DFT results

tetragonal Pt5TlAs (P4/mmm)
functional: r2SCAN
crystallographic density D_x: 17.77 g cm⁻³
formation energy with respect to competing phases: 15 meV per atom
E_coh: 4.94 eV per atom
Fermi-level density of states: 0.17 per eV per atom

tetragonal FeGa2Se4 (I-4)
functional: r2SCAN
crystallographic density D_x: 4.95 g cm⁻³
formation energy with respect to competing phases: 11 meV per atom
E_coh: 3.53 eV per atom

monoclinic KTm(SO4)2 (C2/m)
functional: r2SCAN
crystallographic density D_x: 3.53 g cm⁻³
formation energy with respect to competing phases: 8 meV per atom

tetragonal CsPd2P2 (I4/mmm)
functional: r2SCAN+rVV10
crystallographic density D_x: 5.73 g cm⁻³
formation energy with respect to competing phases: 72 meV per atom
E_coh: 3.87 eV per atom
Fermi-level density of states: 0.43 per eV per atom

rhombohedral Er2Rh3Ga (R-3m)
functional: r2SCAN
crystallographic density D_x: 11.36 g cm⁻³
formation energy with respect to competing phases: -24 meV per atom
Fermi-level density of states: 0.42 per eV per atom

orthorhombic Sc2Ni2CuSi5 (Ibam)
functional: r2SCAN
crystallographic density D_x: 4.83 g cm⁻³
formation energy with respect to competing phases: 46 meV per atom
E_coh: 5.07 eV per atom
Fermi-level density of states: 0.22 per eV per atom

rhombohedral Li7RuO6 (R3)
functional: r2SCAN
crystallographic density D_x: 3.29 g cm⁻³
formation energy with respect to competing phases: 24 meV per atom
E_coh: 4.31 eV per atom

rhombohedral Y8Si3I8 (R-3m)
functional: PBE
crystallographic density D_x: 4.33 g cm⁻³
formation energy with respect to competing phases: 29 meV per atom
E_coh: 4.17 eV per atom
Fermi-level density of states: 0.54 per eV per atom

cubic Ca7Al (Fm-3m)
functional: PBE
crystallographic density D_x: 1.71 g cm⁻³
formation energy with respect to competing phases: 123 meV per atom
E_coh: 2.05 eV per atom
Fermi-level density of states: 1.14 per eV per atom

kieserite-type CoSO4·H2O
functional: r2SCAN
crystallographic density D_x: 3.26 g cm⁻³
formation energy with respect to competing phases: -25 meV per atom
E_coh: 4.27 eV per atom
expt.: density 3.08 g/cm³

CsFeCrO4 (P63)
functional: PBE
crystallographic density D_x: 3.85 g cm⁻³
formation energy with respect to competing phases: 25 meV per atom
E_coh: 4.93 eV per atom
Fermi-level density of states: 0.19 per eV per atom

tetragonal RbCrF3 perovskite
functional: r2SCAN+U
crystallographic density D_x: 4.21 g cm⁻³